## metathesis reaction SiHCl2CH2CH3 + Zn(C2H5)2 → SiCl2(CH2CH3)2 + ZnH(C2H5) in the gas phase
r2SCAN-D4//ωB97X-D3(BJ) results
remark: not checked against measurements
ΔH of reaction at 298 K: -41.5 kJ mol⁻¹